## Si–O bond cleavage in SiF3-OSi(OH)3 (a cluster model of SiO2) by HCl in aqueous solution, 3 further explicit waters, etchant at 1 mol/L, its parts already together, associative path
r2SCAN-D4/SMD//B3LYP-D4 results
remark: this method missed its lab check; in ωB97M-V/SMD it lies below a neighboring minimum, so is no barrier from that side
Gibbs energy of the second transition state relative to the separated reactants (H transfer, 25 °C): 50.9 kJ/mol